Computed values

At the hybrid DFT (HSE06) level, BeCd3Se2Te2 (C2, no. 5) (remark: doubtful: it includes the strain energy of another functional's geometry) shows a mixing energy relative to Be2SeTe and Cd2SeTe in the I-42d structure of 22.20 meV/atom.